Relaxed structures from a DFT study of interstitial C in BiSbTe3 (P2/m)

They can include metastable forms and reference structures, such as a clean host or a free molecule. Learned potentials proposed many of the starting structures, and made any amorphous part.

A periodic cell (Bi10CSb10Te30, charge +4), relaxed in DD-RSH-CAM:
51
Lattice="-7.5259 8.6777 0.0044 5.0161 4.3389 10.3884 2.5098 8.6777 -10.3928" pbc="T T T"
Sb 1.334 11.019 -8.353
Bi -2.524 12.997 -8.274
Sb 1.813 7.237 -8.065
Te 0.091 13.054 -6.658
Te 3.715 10.884 -6.61
Te 0.061 8.809 -6.541
Te -3.499 15.209 -6.307
Te -1.293 15.109 -3.891
Te -1.223 6.473 -3.777
Te -1.199 10.782 -3.768
Te 2.392 8.649 -3.73
Te -5.13 12.974 -3.702
Te 2.431 13.118 -3.718
Bi -2.513 17.28 -2.154
Sb 1.15 10.75 -2.095
Sb -6.264 10.876 -2.05
Bi 5.069 13.001 -2.07
Sb 1.205 6.491 -2.023
Bi -2.556 8.591 -2.02
Bi -2.52 13.04 -2.026
Sb 1.376 15.169 -2.043
Te -0.019 8.69 -0.057
Te 0.029 0.045 0.039
Te -0.006 4.327 0.028
Te -3.794 6.5 0.043
Te -3.771 10.818 0.018
Te 0.003 13.008 0.01
Te -3.772 15.146 -0.046
Te 3.678 15.187 -0.015
Te 4.094 10.671 0.244
Te -0.283 17.506 0.262
C 5.735 9.883 1.478
Sb -1.269 14.994 1.913
Bi 2.52 4.369 2.042
Sb -1.257 6.526 2.015
Bi 2.307 8.628 2.043
Sb -1.227 10.877 2.023
Bi -4.822 8.782 2.077
Bi 2.49 13.007 2.076
Te 5.132 8.788 3.276
Te -2.436 12.957 3.725
Te 1.17 15.114 3.744
Te 1.185 6.465 3.798
Te -2.339 8.675 3.753
Te 1.179 10.822 3.782
Te 3.799 6.512 6.634
Te -3.733 10.851 6.592
Te -0.06 8.709 6.677
Te -0.107 12.994 6.68
Sb -1.256 10.839 8.318
Bi 2.54 8.683 8.373

A periodic cell (Bi10CSb10Te30, charge +3, net moment 1 μB), relaxed in DD-RSH-CAM:
51
Lattice="-7.5259 8.6777 0.0044 5.0161 4.3389 10.3884 2.5098 8.6777 -10.3928" pbc="T T T"
Te 2.462 8.72 -10.374
Sb 1.244 10.878 -8.281
Bi -2.518 13.089 -8.346
Te 0.09 8.686 -6.679
Te 3.726 10.84 -6.602
Te 0.08 13.042 -6.637
Te -3.833 15.214 -6.62
Te -1.16 6.54 -3.762
Te -1.229 10.813 -3.798
Te -1.247 15.151 -3.774
Te 2.424 8.692 -3.726
Te 2.355 12.964 -3.698
Te -5.175 13.053 -3.696
Bi -2.471 8.632 -2.051
Bi -2.564 12.912 -2.136
Sb 1.287 6.585 -1.992
Sb 1.23 10.762 -2.005
Bi 4.932 13.002 -2.03
Bi -2.514 17.357 -2.029
Sb -6.472 11.065 -1.895
Sb 1.062 14.931 -1.949
Te -0.002 4.319 -0.089
Te 0.019 13.026 -0.098
Te -3.754 6.53 0.025
Te 3.77 6.503 0.042
Te -0.004 8.656 -0.015
Te -3.771 10.848 -0.004
Te 3.735 10.84 0.002
Te -0.025 17.338 0.027
Te 3.758 15.207 0.057
Bi 2.546 8.496 1.943
Bi 2.495 4.314 2.045
Bi -5.131 8.673 2.017
Sb -1.424 10.806 2.007
Sb 6.242 10.838 1.988
Bi 2.596 13.229 1.987
Sb -1.284 6.578 2.133
Sb -1.21 15.217 2.079
Te 5.112 8.633 3.676
Te -2.463 8.69 3.733
Te 1.154 10.852 3.696
Te -2.444 12.96 3.707
Te 1.225 6.466 3.782
Te 1.247 15.252 3.791
C 0.328 10.861 5.607
Te -0.074 9.042 6.539
Te -0.039 12.684 6.532
Te 3.753 6.55 6.659
Te -3.721 10.866 6.717
Bi 2.494 8.784 8.272
Sb -1.396 10.878 8.634

A periodic cell (Bi10CSb10Te30, charge +2), relaxed in DD-RSH-CAM:
51
Lattice="-7.5259 8.6777 0.0044 5.0161 4.3389 10.3884 2.5098 8.6777 -10.3928" pbc="T T T"
Sb 1.28 10.982 -8.371
Bi -2.574 12.99 -8.311
Te 0.071 13.054 -6.699
Te 3.735 10.852 -6.622
Te 0.068 8.778 -6.475
Te -3.648 15.247 -6.486
Te -1.206 6.466 -3.784
Te -4.972 13.243 -3.835
Te -1.145 15.202 -3.779
Te 2.427 8.74 -3.737
Te -1.19 10.83 -3.749
Te 2.438 13.115 -3.67
Sb 1.278 6.468 -2.115
Sb 1.18 10.779 -2.06
Sb -6.221 10.879 -2.068
Bi -2.493 17.309 -2.107
Bi -2.516 8.614 -2.018
Bi 5.096 13.036 -2.027
Bi -2.524 13.058 -2.034
Sb 1.279 15.164 -2.021
Te -7.315 8.959 -0.239
Te 0.023 4.328 -0.009
Te -3.782 6.488 0.019
Te -0.017 8.704 -0.029
Te -3.72 10.875 -0.027
Te 0.043 13.014 0.028
Te -3.767 15.169 -0.031
Te 3.761 15.187 0.063
Te 4.068 10.636 0.33
Te -0.324 17.482 0.321
C 5.651 9.727 1.656
Bi 2.49 4.339 2.049
Sb -1.264 6.499 1.98
Bi -4.9 8.746 2.025
Sb -1.228 10.819 1.966
Sb -1.31 14.939 1.954
Bi 2.292 8.569 2.094
Sb 6.695 11.565 2.15
Bi 2.531 12.998 2.121
Te 5.02 8.56 3.404
Te -2.372 8.652 3.69
Te -2.451 12.906 3.724
Te 1.133 6.412 3.824
Te 1.177 10.81 3.79
Te 1.172 15.128 3.771
Te 3.801 6.491 6.639
Te -3.723 10.883 6.623
Te -0.08 8.705 6.708
Te -0.096 12.955 6.693
Bi 2.515 8.66 8.375
Sb -1.274 10.889 8.37

A periodic cell (Bi10CSb10Te30, charge +1, net moment 1 μB), relaxed in DD-RSH-CAM with forces of up to 0.13 eV/Å left:
51
Lattice="-7.5259 8.6777 0.0044 5.0161 4.3389 10.3884 2.5098 8.6777 -10.3928" pbc="T T T"
Te 2.367 8.958 -10.155
Sb 1.223 10.916 -8.377
Bi -2.46 13.088 -8.284
Te 0.092 8.599 -6.698
Te 3.689 10.943 -6.631
Te 0 13.202 -6.555
Te -3.817 15.223 -6.598
Te 2.447 12.815 -3.816
Te -1.238 15.14 -3.788
Te -1.228 6.497 -3.71
Te 2.394 8.651 -3.683
Te -1.21 10.858 -3.743
Te -5.127 13.081 -3.661
Sb 1.214 14.803 -2.108
Bi -2.433 17.346 -2.079
Sb 1.251 6.526 -1.985
Bi -2.501 8.67 -2.009
Sb 1.214 10.742 -1.978
Bi -2.526 13.01 -2.003
Bi 4.931 13.031 -2.015
Sb -6.283 10.96 -1.93
Te 0.334 17.353 -0.5
Te -3.815 6.596 0.041
Te -0.029 8.714 0.041
Te 3.771 10.836 0.003
Te -3.784 10.887 0.037
Te -0.027 12.993 0.008
Te -3.729 15.248 -0.024
Te 3.719 15.194 0.012
Te -0.047 4.369 0.067
Bi 2.461 4.404 2.034
Sb -1.245 10.847 2.013
Bi 2.503 13.013 2.008
Sb -1.361 6.579 2.096
Bi -5.062 8.743 2.062
Bi 2.475 8.707 2.064
Sb 6.268 10.904 2.06
Sb -1.22 15.214 2.06
Te 5.092 8.673 3.721
Te -2.39 13.154 3.659
Te 1.151 6.55 3.789
Te -2.462 8.778 3.753
Te 1.188 10.862 3.759
Te 1.262 15.193 3.782
Te -3.76 10.957 6.584
Te -0.032 13.176 6.633
Te 3.82 6.543 6.706
Te -0.07 8.321 6.706
C -0.923 9.373 8.298
Bi 2.532 8.649 8.392
Sb -1.471 11.398 8.389

A periodic cell (Bi10CSb10Te30), relaxed in DD-RSH-CAM:
51
Lattice="-7.5259 8.6777 0.0044 5.0161 4.3389 10.3884 2.5098 8.6777 -10.3928" pbc="T T T"
Bi -2.324 12.908 -8.471
Sb 1.499 10.167 -8.077
C 1.522 8.067 -7.351
Te 0.098 13.1 -6.718
Te -4.209 15.705 -6.612
Te -0.04 8.771 -6.004
Te 2.495 12.944 -3.819
Te -1.23 15.213 -3.779
Te -1.241 6.444 -3.718
Te 2.391 8.737 -3.665
Te -1.218 10.953 -3.745
Te -5.075 13.114 -3.662
Bi 5.086 12.959 -2.195
Sb 1.263 10.861 -2.058
Bi -2.452 17.346 -2.07
Bi -2.477 8.684 -2.043
Sb -6.267 10.863 -2.037
Bi -2.478 13.093 -1.981
Sb 1.29 15.152 -2.044
Sb 1.202 6.437 -1.917
Te 0.108 17.203 -0.233
Te 0.013 4.333 -0.039
Te -3.73 6.52 -0.022
Te 3.766 6.596 -0.011
Te 0.02 8.756 -0.021
Te -3.733 10.907 -0.025
Te 3.763 10.959 0.028
Te 0.051 13.079 0.068
Te 3.719 15.16 0.079
Sb 6.299 10.709 1.672
Bi -4.909 8.747 1.948
Sb -1.201 15.209 1.92
Bi 2.498 4.398 1.985
Sb -1.246 6.485 2.03
Bi 2.474 8.727 2.045
Sb -1.22 10.892 1.957
Bi 2.535 13.03 2.231
Te 5.135 8.801 3.588
Te -2.413 13.077 3.627
Te -2.399 8.687 3.655
Te 1.373 2.18 3.801
Te 1.213 6.515 3.756
Te 1.161 10.837 3.813
Te 1.212 15.272 3.752
Te 3.841 6.546 6.585
Te -0.056 8.644 6.642
Te -3.629 10.853 6.569
Te -0.06 13.061 6.678
Sb -1.2 10.822 8.344
Bi 2.511 8.63 8.354
Te -2.392 13.01 10.184

A periodic cell (Bi10CSb10Te30, charge -1, net moment 1 μB), relaxed in DD-RSH-CAM:
51
Lattice="-7.5259 8.6777 0.0044 5.0161 4.3389 10.3884 2.5098 8.6777 -10.3928" pbc="T T T"
C 2.429 8.735 -8.984
Sb 1.427 10.591 -8.283
Bi -2.462 13.018 -8.317
Te 0.033 13.103 -6.59
Te 0.028 8.695 -6.472
Te 3.758 10.939 -6.46
Te -3.718 15.157 -6.503
Te -1.196 6.473 -3.716
Te -1.233 10.852 -3.71
Te 2.23 13.003 -3.746
Te -5.032 13.208 -3.737
Te -1.17 15.213 -3.678
Te 2.421 8.71 -3.615
Bi 4.882 12.982 -2.203
Sb -6.199 10.961 -2.094
Bi -2.507 8.653 -2.025
Bi -2.517 13.002 -1.987
Bi -2.474 17.349 -1.991
Sb 1.249 6.502 -1.944
Sb 1.227 10.851 -1.891
Sb 1.249 15.162 -1.911
Te 0.041 4.223 -0.012
Te -3.824 6.503 0.011
Te 3.768 6.521 0.044
Te -0.008 8.678 0.017
Te -3.802 10.839 0.003
Te 3.792 10.909 0.032
Te 0.017 13.019 0.032
Te 3.827 15.119 0.04
Te 0.038 17.405 -0.009
Sb -1.268 10.797 2.05
Bi 2.493 4.368 2.055
Sb -1.31 6.494 2.133
Bi -5.308 8.736 2.117
Bi 2.553 8.715 2.072
Sb 6.458 11.235 2.131
Bi 2.471 13.016 2.073
Sb -1.265 15.271 2.119
Te -2.402 8.665 3.736
Te -2.417 12.989 3.706
Te 1.186 6.51 3.763
Te 5.056 8.582 3.778
Te 1.196 10.836 3.791
Te 1.21 15.198 3.82
Te 3.793 6.52 6.616
Te 0.01 8.499 6.644
Te -3.704 10.781 6.6
Te -0.061 12.995 6.662
Sb -1.173 10.638 8.308
Bi 2.518 8.638 8.416
Te -2.457 12.983 9.711

A periodic cell (Bi10CSb10Te30, charge -2), relaxed in DD-RSH-CAM:
51
Lattice="-7.5259 8.6777 0.0044 5.0161 4.3389 10.3884 2.5098 8.6777 -10.3928" pbc="T T T"
C 2.435 8.715 -8.977
Sb 1.421 10.557 -8.292
Bi -2.438 13.021 -8.331
Te 0.027 13.113 -6.594
Te 0.023 8.677 -6.485
Te 3.753 10.947 -6.458
Te -3.715 15.14 -6.502
Te -1.204 6.468 -3.704
Te -1.228 10.84 -3.695
Te 2.236 12.996 -3.71
Te -5.036 13.222 -3.737
Te -1.17 15.228 -3.667
Te 2.419 8.723 -3.612
Bi 4.92 12.981 -2.188
Sb -6.201 10.989 -2.083
Bi -2.518 8.655 -1.999
Bi -2.514 13.004 -1.992
Bi -2.466 17.348 -1.989
Sb 1.24 6.507 -1.932
Sb 1.234 10.851 -1.882
Sb 1.248 15.159 -1.91
Te 0.041 4.25 -0.019
Te -3.826 6.507 0.01
Te 3.766 6.52 0.042
Te -0.007 8.673 0.024
Te -3.793 10.836 -0.008
Te 3.792 10.915 0.046
Te 0.01 13.025 0.028
Te 3.821 15.113 0.035
Te 0.028 17.409 -0.002
Bi 2.48 4.358 2.044
Sb -1.266 10.795 2.044
Sb -1.311 6.488 2.129
Bi -5.341 8.726 2.122
Bi 2.552 8.712 2.072
Sb 6.467 11.216 2.119
Bi 2.471 13.014 2.055
Sb -1.26 15.279 2.105
Te -2.379 8.672 3.726
Te -2.414 12.993 3.686
Te 1.187 6.489 3.752
Te 5.053 8.58 3.774
Te 1.198 10.843 3.787
Te 1.21 15.213 3.803
Te 3.797 6.522 6.621
Te 0.006 8.49 6.64
Te -3.705 10.77 6.594
Te -0.062 13.009 6.689
Sb -1.187 10.646 8.308
Bi 2.495 8.632 8.41
Te -2.433 13.002 9.703

A periodic cell (Bi10CSb10Te30, charge +2, net moment 2 μB), relaxed in DD-RSH-CAM with forces of up to 0.14 eV/Å left:
51
Lattice="-7.5259 8.6777 0.0044 5.0161 4.3389 10.3884 2.5098 8.6777 -10.3928" pbc="T T T"
Bi -2.489 13.058 -8.256
Sb 1.33 10.862 -8.226
Te 0.154 8.589 -6.696
Te 3.722 10.886 -6.595
Te 0.138 13.044 -6.603
Te -3.824 15.22 -6.606
Te 2.539 12.871 -3.927
Te -1.406 15.199 -3.947
Te -1.146 6.572 -3.769
Te -1.185 10.825 -3.768
Te 2.465 8.64 -3.674
Te -5.142 13.028 -3.666
Sb 0.801 14.4 -2.259
Bi 5.031 13.029 -2.08
Bi -2.484 8.669 -2.018
Sb 1.253 10.694 -2.021
Bi -2.606 12.944 -2.044
Bi -2.454 17.38 -2.026
Sb 1.267 6.492 -1.924
Sb -6.263 10.847 -1.932
C 1.824 16.169 -1.495
Te 3.486 15.341 -0.24
Te 0.247 17.259 -0.128
Te -0.013 0.044 0.031
Te 0.039 8.712 -0.002
Te -3.736 10.87 0.031
Te 3.807 10.859 -0.021
Te -3.711 15.195 0.016
Te 0.048 4.345 0.057
Te -3.715 6.545 0.082
Te -0.083 12.868 0.168
Sb 6.294 10.753 1.928
Bi 2.539 4.4 2.045
Bi -4.996 8.649 2.039
Bi 2.522 8.689 2.039
Sb -1.216 6.529 2.112
Sb -1.234 10.856 2.126
Bi 2.497 13.019 2.083
Sb -1.211 15.171 2.074
Te 5.137 8.673 3.698
Te -2.391 13.038 3.745
Te 1.26 6.552 3.816
Te -2.448 8.605 3.787
Te 1.255 10.86 3.8
Te 1.254 15.176 3.815
Te 3.873 6.541 6.639
Te -3.639 10.894 6.695
Te -0.06 13.07 6.733
Te -0.082 8.615 7.112
Bi 2.718 8.736 8.353
Sb -1.23 11.01 8.533

A periodic cell (Bi10CSb10Te30, charge +2), relaxed in DD-RSH-CAM:
51
Lattice="-7.5259 8.6777 0.0044 5.0161 4.3389 10.3884 2.5098 8.6777 -10.3928" pbc="T T T"
Sb 1.365 10.906 -8.254
Bi -2.496 13.054 -8.253
Te 0.105 8.572 -6.698
Te 3.744 10.863 -6.592
Te 0.112 12.957 -6.609
Te -3.855 15.162 -6.594
Te 2.462 12.926 -3.883
Te -1.346 15.115 -3.853
Te -1.103 6.6 -3.794
Te 2.463 8.632 -3.656
Te -1.193 10.83 -3.741
Te -5.131 13.038 -3.652
Bi 5.028 13.032 -2.102
Sb 0.858 14.46 -2.11
Bi -2.464 8.671 -2.019
Sb 1.246 10.7 -1.994
Bi -2.6 12.939 -1.983
Bi -2.426 17.385 -2.036
Sb 1.277 6.501 -1.93
Sb -6.273 10.876 -1.937
C 1.896 16.297 -1.613
Te 3.482 15.398 -0.312
Te 0.354 17.23 -0.286
Te 0.003 8.678 0.042
Te 3.791 10.851 -0.037
Te 7.507 13.019 0
Te -3.717 15.196 0.018
Te 0.047 4.301 0.055
Te -3.729 6.527 0.072
Te -3.779 10.808 0.074
Te -0.182 12.728 0.273
Bi 2.532 8.702 2.044
Sb 6.281 10.871 2.026
Bi 2.538 4.401 2.052
Bi -4.975 8.626 2.069
Sb -1.279 10.82 2.093
Bi 2.45 13.001 2.055
Sb -1.216 15.146 2.062
Sb -1.246 6.545 2.154
Te 5.125 8.649 3.706
Te -2.39 13.071 3.726
Te 1.237 6.555 3.812
Te 1.251 10.862 3.779
Te 1.238 15.15 3.799
Te -2.52 8.454 3.86
Te 3.871 6.54 6.623
Te -3.65 10.895 6.659
Te -0.026 13.117 6.697
Te 0.015 8.781 7.02
Bi 2.748 8.777 8.314
Sb -1.169 11.093 8.486

A periodic cell (Bi10CSb10Te30, charge +2), relaxed in HSE06:
51
Lattice="-7.5259 8.6777 0.0044 5.0161 4.3389 10.3884 2.5098 8.6777 -10.3928" pbc="T T T"
Te 2.342 8.917 -10.085
Sb 1.234 10.852 -8.341
Bi -2.484 13.079 -8.21
Te 0.061 8.594 -6.702
Te 3.73 10.879 -6.677
Te -3.832 15.192 -6.6
Te 0.007 13.236 -6.501
Te -1.15 6.459 -3.763
Te -1.205 15.136 -3.751
Te -1.184 10.819 -3.721
Te 2.42 12.94 -3.72
Te 2.426 8.642 -3.639
Te -5.119 13.046 -3.639
Bi -2.487 8.584 -2.139
Bi -2.425 17.327 -2.118
Sb 1.279 6.499 -1.969
Bi -2.489 12.989 -2.013
Bi 4.898 13.015 -2.044
Sb 1.229 14.964 -2.018
Sb 1.205 10.735 -1.915
Sb -6.244 10.956 -1.94
Te -4.092 6.306 -0.396
Te 0.334 17.542 -0.375
Te 3.778 15.142 -0.062
Te -0.019 4.317 0.031
Te -0.031 8.701 -0.01
Te -3.783 10.827 0.001
Te 3.772 10.824 0.015
Te -0.003 13.017 -0.024
Te -3.737 15.203 -0.034
Bi 2.531 4.354 1.906
Bi 2.482 8.702 2.003
Sb -1.209 10.813 1.958
Bi 2.52 12.986 1.95
Bi -5.113 8.742 2.078
Sb 6.254 10.893 2.055
Sb -1.223 15.211 2.088
Sb -1.252 6.53 2.26
Te -2.406 13.107 3.593
Te 5.059 8.646 3.706
Te -2.426 8.777 3.722
Te 1.189 10.841 3.687
Te 1.244 15.175 3.742
Te 1.16 6.525 3.768
Te -3.822 10.768 6.405
Te 3.882 6.393 6.624
Te -0.015 13.157 6.567
Te -0.047 8.64 6.959
Sb -1.741 11.569 8.179
Bi 2.688 8.538 8.289
C -0.655 9.786 8.702
